Within PBEsol, TiTa2Sb in #40 is found to have a shear modulus (Hill average) of 42.29 GPa, a Young's modulus (Hill average) of 117.5 GPa, a Poisson's ratio (Hill average) of 0.389, a longitudinal speed of sound in a polycrystal of 4.313 km/s, a transverse speed of sound in a polycrystal of 1.841 km/s and an elastic Debye temperature of 237.8 K.